DFT results

At the r²SCAN level, O₂₄PrSb₇Ti₆ [P1, No. 1] (remark: 4f moments left out) shows a net magnetic moment μ of 0.00 Bohr magnetons per atom.
According to r²SCAN, FeMn₆N₂Zn [P4/mmm, No. 123] (remark: the magnetic order is undecided) has a net magnetic moment μ of 1.67 Bohr magnetons per atom.
According to HSE, Ag₃Ga₂₀KS₃₂ [I-42m, No. 121] has a net magnetic moment μ of 0.00 Bohr magnetons per atom.
At the r2SCAN+rVV10 level, Bi₅Pt₂ [C2/c, No. 15] shows a net magnetic moment μ of 0.00 Bohr magnetons per atom.